crystal & symmetry & system & method & result \\
\hline
MoS$_{2}$ & - & nanosheet & PET-OMAD-S (machine-learned potential) & in-plane ⟨Y$_{2D}$⟩ 114.4 N/m \\
InGaNSb & P3m1 & - & PET-OMAD-S (machine-learned potential) & single-crystal elastic constant C44 12.03 GPa \\